Computed values

| formula | symmetry | case | theory | remark | average electron effective mass [m_e] |
|---|---|---|---|---|---|
| Bi2Sb4O8BrCl | I4/mmm, tetragonal | - | SG4 | - | 0.27 |
| Cs2GeCl5Br | I4mm, tetragonal | - | HISS | - | 0.65 |
| Sn2PtS6 | C2/m, monoclinic | 2D slab, 2L | r²SCAN+D3(BJ) | - | 0.70 |
| LaBrI2 | P21/m, monoclinic | - | HSEsol+SOC | - | 1.05 |
| Li2SrSe2 | P-3m1 | - | DFT-LDA | - | 0.62 |
| ZnCdSi2As4 | I-4, tetragonal | - | LMBJ | - | 0.13 |
| GeS2 | P21/c, monoclinic | - | DFT-LDA | - | 0.57 |
| Al2SiO5 | Cmcm | - | r2SCAN meta-GGA | - | 0.41 |
| Al5P3As2 | C2 | - | HLE17 | doubtful | 0.39 |
| InAlS2 | C2, monoclinic | - | DFT (PBEsol) | doubtful | 0.39 |
| MgZn4S3Te2 | R3m, rhombohedral | - | DFT-LDA | doubtful: the gap is so narrow that the bands may be inverted | 0.12 |
| SrFe2O6 | P-31m, trigonal | - | MGGAC | doubtful | 2.39 |